| compound | symmetry | system | method | remark | ordinary RH (B ∥ a, B → 0, 295 K) [×10⁻¹⁰ m³/C] | ordinary Hall coefficient R0 in the low-field limit (T = 295 K, H ∥ c, negative for electrons) [×10⁻¹⁰ m³/C] | ordinary RH at 295 K (low-field limit, directional average, negative if electron-like) [×10⁻¹⁰ m³/C] |
|---|---|---|---|---|---|---|---|
| Cu2HfP2 | P-3m1 | at the r2SCAN equilibrium geometry | PBEsol + Boltzmann transport with a constant relaxation time | the same calculation in r2SCAN missed its lab check on Hall coefficients for a constant mean free path; the mean Hall coefficient's sign depends on the scattering that is assumed | -4.09 | 18.3 | 3.35 |